reaction Rh(acac)(CO)2* → Rh(acac)(CO)* + CO* on Rh(111) precovered with 1.3 acac per nm², 1.57 nm² cell, acac: acetylacetonate
functional: r²SCAN+rVV10//rev-vdW-DF2
remark: the same calculation in rev-vdW-DF2 missed its lab check on clean surfaces' barriers; the slab's lower magnetic state isn't used
activation barrier relative to the adsorbed reactant: 0.54 eV
apparent activation barrier, referenced to the gas-phase reactant: -3.34 eV
ΔEa,app (covered − clean), with gas-phase reference states: 0.37 eV

HfCp2Me2 adsorbed on Co(0001), with a full layer of H in fcc hollows, coverage 1.19 per nm², intact
functional: r²SCAN+rVV10
d_min(H_ads···Co_surf), nonbonded: 2.94 Å

Si substituting for Hf at the 180° domain wall on (010) in ferroelectric orthorhombic (Pca2_1) HfO2, tetragonal mode preserved across the wall, polar layers in registry, charge state 0, defect at (0, 0, 0) in the nonpolar parent cell, one defect per 53 Å² of wall
functional: r²SCAN on r²SCAN+rVV10 geometries
remark: not checked against measurements; the wall slides freely from some places; the wall is held partway through a step, so it depends on the defects' spacing
defect binding energy at the domain wall, where positive values favor binding: 0.898 eV

the reaction Ti(N(CH3)2)* → Ti(CH3NCH2)* + H* on N/Ti-terminated TiN(100)
functional: RPBE//rev-vdW-DF2
remark: this method puts whole depositions too far uphill
ΔrE for separately adsorbed species: 0.62 eV

beta-Ga2O3 (C2/m, #12), oxygen vacancy (V_{O}), at the O site with 3 Ga neighbors (average distance 1.87 Å), spin moment 1 μB in the +1 charge state and 0 μB in the 0 charge state, with the +1 charge state in a metastable structure
functional: DFT (r2SCAN)
remark: one charge is never the lowest (negative U); such values missed their lab check
lattice relaxation energy in charge state +1, starting from the relaxed structure of charge state 0: 1.08 eV
Huang–Rhys factor on the q = +1 potential energy surface, starting from the q = 0 structure: 37
effective phonon energy at charge +1, +1/0 configuration coordinate: 24 meV
lattice relaxation energy in charge state 0, starting from the relaxed structure of charge state +1: 1.27 eV
Huang–Rhys factor on the q = 0 potential energy surface, starting from the q = +1 structure: 36
effective phonon energy at charge 0, +1/0 configuration coordinate: 30 meV

gas-phase ion-pair formation e⁻ + In(MeCp)Me2 → InMe2⁺ + MeCp⁻ + e⁻
functional: r²SCAN-D4//ωB97X-D3(BJ)
remark: not checked against measurements
0 K thermochemical threshold energy: 6.73 eV

Si(100) 2×1 with both atoms of every dimer bearing one H, etch step H2O2(g) → H2O (near the surface, with no covalent bond to it) + O (on the site's own Ge and its neighbour Si), with the surface's Ge-Si (the named bond) parted (the first reaction of H2O2 near the Ge-Si dimer bond of (*Si)2(*SiH)GeH; Ge in place of the reacting Si atom), 1.18 nm² slab cell
functional: transition-state theory on RPBE//r²SCAN+rVV10
remark: r2SCAN+rVV10 missed its lab check on barriers; another bond may react more easily
log10 of the pseudo-first-order rate constant in s⁻¹ per free site, from the gas at 1 Torr and 25 °C: -11.6
log10 of the pseudo-first-order rate constant in s⁻¹ per free site, from the gas at 1 Torr and 250 °C: -5.6
log10 of the pseudo-first-order rate constant in s⁻¹ per free site, from the gas at 1 Torr and 600 °C: -2.1

La3Pd4Si4 (Immm, #71), structure optimized with r2SCAN, axes chosen so that c > b > a
functional: r²SCAN + Boltzmann transport with a constant mean free path
remark: not checked against measurements
[ρ(B) − ρ(0)]/ρ(0) (orbital, B ⊥ J, mean of three axes, Bλ = 100 T nm): 2.6 %
[ρ(B) − ρ(0)]/ρ(0) (orbital, B ⊥ J, mean of three axes, Bλ = 1000 T nm): 67 %
longitudinal orbital magnetoresistance Δρ/ρ at Bℓ = 100 T nm, averaged over three axes: 0.94 %
longitudinal orbital magnetoresistance Δρ/ρ at Bℓ = 1000 T nm, averaged over three axes: 17 %

free-standing ZrO2 slab (parent phase: antipolar orthorhombic Pbca, orientation: (100), cation layers: 6), Miller indices referred to a 10.1 × 5.3 × 5.1 Å cell, 2 HCl adsorbed per 27 Å² surface cell on each side
functional: PBEsol on r²SCAN+rVV10 geometries
remark: not checked against measurements
surface energy per unit area (mean of both faces, relative to the crystal and free HCl at 0 K): -0.3 J m⁻²
E_rel w.r.t. monoclinic P21/c bulk and HCl(g) at 0 K: -38.7 meV per cation
bulk energy difference ΔE, parent phase minus monoclinic (P21/c) phase: 41.0 meV per cation
E_ads per HCl on the clean slab (negative if exothermic): -1.680 eV

Ir (Fm-3m, #225), iron replacing iridium at the intrinsic stacking fault on the (111) plane
functional: DFT (r2SCAN)
magnetic moment of Fe at the site nearest the fault plane: 3.20 μB
magnetic moment of Fe far from the fault: 3.16 μB

β-Si3N4, arsenic incorporated on the silicon sublattice (As_{Si}), M_tot = 1 μ_B at q = -4, M_tot = 0 μ_B at q = -5
functional: DD-r²SCAN
remark: it has rearranged away from the named sites; one charge is never the lowest (negative U); an unsure charge correction; such values missed their lab check
optical ionization energy (vertical) for electron detrapping from charge -5: 1.79 eV
vertical luminescence energy for valence-band hole capture, initial defect charge -5: 5.16 eV

electron-induced heterolytic cleavage AlHF2 → AlHF⁺ + F⁻ in the gas phase
functional: CCSD(T)//ωB97X-D3(BJ)
remark: not checked against measurements
0 K thermochemical threshold energy: 11.19 eV